beta-Ga2O3 (C2/m), substitutional Os on the Ga site (OsGa), gallium site having 6 oxygen neighbours, mean distance 2.00 Å, excess of spin-up over spin-down worth 2 μB at charge +1 and 1 μB at charge 0
functional: hybrid DFT (HSE06)
offset ΔQ of the potential energy curve minima for charge states +1 and 0: 1.26 amu^½ Å
maximum atomic displacement between charge states +1 and 0: 0.10 angstrom

InP, P antisite on the In site (PIn), total magnetic moment 1 μB for q = +1 and 0 μB for q = 0, metastable configuration at q = 0
functional: HISS
offset ΔQ of the potential energy curve minima for charge states +1 and 0: 3.15 amu^½ Å
maximum atomic displacement between charge states +1 and 0: 0.13 angstrom

monoclinic HfO2 (P21/c), Sn on Hf's site next to interstitial H, net spin 1 μB at charge -2 and 0 μB at charge -3
functional: DFT (r2SCAN)
remark: one charge is never the lowest (negative U); the pair isn't bound at some charges
offset ΔQ of the potential energy curve minima for charge states -2 and -3: 3.37 amu^½ Å
maximum atomic displacement between charge states -2 and -3: 0.50 angstrom

AlN, complex formed by substitutional C on the N site and an Al vacancy (CN–VAl), total magnetic moment 1 μB for q = +1 and 0 μB for q = 0, metastable configuration at q = +1
functional: HISS
remark: it has rearranged away from the named sites; one charge is never the lowest (negative U); the same atoms are lower as another defect
offset ΔQ of the potential energy curve minima for charge states +1 and 0: 1.83 amu^½ Å
maximum atomic displacement between charge states +1 and 0: 0.19 angstrom

sapphire (Al2O3), substitutional C on the O site (CO), total magnetic moment 0 μB for q = +6 and 1 μB for q = +5, metastable configuration at q = +5
functional: hybrid DFT (HSE06)
remark: it has rearranged away from the named sites; one charge is never the lowest (negative U); the same atoms are lower as another defect; an unsure charge correction
offset ΔQ of the potential energy curve minima for charge states +6 and +5: 2.80 amu^½ Å
maximum atomic displacement between charge states +6 and +5: 0.37 angstrom

interstitial H near the interface of amorphous SiO2 on monolayer MoS2, 7.7 Å into the amorphous SiO2 from interface 2, bonded to 1 O at charge +1, bonded to 1 Si at charge -1
functional: HSE06+D3(BJ)
remark: one site in one model; one charge is only metastable; this method missed its lab check; includes rebonding
total mass-weighted displacement, +1/0: 10.4 amu^½ Å

interstitial O near the interfaces of the HfO2/SiO2 stack on Si(001), depth 0.6 Å in Si at interface 1 (top (001) Si face against SiO2), bonded to 2 Si in charge state 0 and to 2 Si in charge state -2
functional: hybrid DFT (HSE06)
remark: one site in one model; one charge is only metastable; its rebonding leaves an atom further out short of a bond; not converged with the cell's size; its depth differs with its charge; this method missed its lab check
total mass-weighted displacement, -1/-2: 2.5 amu^½ Å

InGaZnO4 (P2/m), complex formed by substitutional Li on the Zn site and a F interstitial (Li_Zn–F_i), cation-ordered structure, total magnetic moment 3 μB for q = +1 and 2 μB for q = 0, metastable configuration at q = 0
functional: HISS
remark: the same atoms are lower as another defect
offset ΔQ of the potential energy curve minima for charge states +1 and 0: 4.27 amu^½ Å
maximum atomic displacement between charge states +1 and 0: 0.32 angstrom

cassiterite (stannic oxide), tin-site rhenium, net spin 0 μB at charge +3 and 1 μB at charge +2
functional: DD-r2SCAN
offset ΔQ of the potential energy curve minima for charge states +3 and +2: 2.29 amu^½ Å
maximum atomic displacement between charge states +3 and +2: 0.11 angstrom

GaP, substitutional Cl on the P site (ClP), M_tot = 0 μ_B at q = +2, M_tot = 1 μ_B at q = +1
functional: DD-r2SCAN
remark: one charge is never the lowest (negative U)
offset ΔQ of the potential energy curve minima for charge states +2 and +1: 0.71 amu^½ Å
maximum atomic displacement between charge states +2 and +1: 0.03 angstrom

alpha-quartz SiO2 (P3221), complex formed by substitutional Ge on the Si site and a Na interstitial (Ge_Si–Na_i), total magnetic moment 0 μB for q = +1 and 1 μB for q = 0, metastable configuration at q = +1
functional: hybrid DFT (HSE06)
remark: one charge is never the lowest (negative U)
offset ΔQ of the potential energy curve minima for charge states +1 and 0: 7.94 amu^½ Å
maximum atomic displacement between charge states +1 and 0: 0.81 angstrom

hexagonal La2O3 (P-3m1), substitutional Hf on the La site (HfLa), total magnetic moment 1 μB for q = 0 and 0 μB for q = -1, metastable configuration at q = 0
functional: DD-r2SCAN
remark: one charge is never the lowest (negative U)
offset ΔQ of the potential energy curve minima for charge states 0 and -1: 2.49 amu^½ Å
maximum atomic displacement between charge states 0 and -1: 0.09 angstrom